{"compound": "monoclinic MgSc2Br6", "space_group": "No. 12", "method": "r²SCAN+rVV10", "E_form [eV atom⁻¹]": -1.75}
{"compound": "YAlO3", "space_group": "Pmc21", "method": "r2SCAN", "E_form [eV atom⁻¹]": -3.56, "experimental value": "YAlO3 (perovskite, Pnma): formation enthalpy = -1813.4 kJ/mol (298 K)"}
{"compound": "YNbFe4", "space_group": "F-43m", "method": "r2SCAN", "E_form [eV atom⁻¹]": 0.05}
{"compound": "rhombohedral Sr2BiScO6", "space_group": "No. 148", "method": "r2SCAN", "E_form [eV atom⁻¹]": -2.67}
{"compound": "hexagonal Hf3Ni2IrGa3", "space_group": "No. 189", "method": "r2SCAN", "E_form [eV atom⁻¹]": -0.71}
{"compound": "tetragonal La2Au", "space_group": "No. 140", "method": "r2SCAN", "E_form [eV atom⁻¹]": -0.58}
{"compound": "hexagonal Ca2RuAl3", "space_group": "No. 194", "method": "r2SCAN", "E_form [eV atom⁻¹]": -0.44}
{"compound": "monoclinic Sn6AsTe3S2", "space_group": "No. 12", "method": "r²SCAN+rVV10", "E_form [eV atom⁻¹]": -0.27}
{"compound": "Zr6NiC4", "space_group": "Cmcm", "method": "r2SCAN", "E_form [eV atom⁻¹]": -0.86}
{"compound": "Na4CrTi3S8", "space_group": "R3m", "method": "r2SCAN", "E_form [eV atom⁻¹]": -1.50}
{"compound": "monoclinic Y2RhZn2", "space_group": "No. 15", "method": "r2SCAN", "E_form [eV atom⁻¹]": -0.55}
{"compound": "orthorhombic Sc3Pt4In4", "space_group": "No. 71", "method": "r2SCAN", "E_form [eV atom⁻¹]": -0.90}